First-principles data

Zr(0001)/NaCl(001) (rock salt structure) by r2SCAN+rVV10 (remark: this method failed a lab check: a work of adhesion's change between two substrates) -> interfacial work of separation 0.580 J m-2, effective work of adhesion min(W_sep, 2γ_metal) 0.580 J m-2, Young–Dupré contact angle 135 °